Calculated properties

Ag₃PS₄ [Pmn2₁]
functional: DFT (PBEsol)
hole mass (harmonic mean over directions): 0.776 m_e

Cs₂GeClBr₃ [Immm], -3% biaxial strain in the (001) plane, other dimensions held
functional: SCAN+rVV10
hole mass (harmonic mean over directions): 0.118 m_e
energy relative to the unstrained cell: 13.17 meV/atom
mean in-plane stress, positive in tension: -2.030 GPa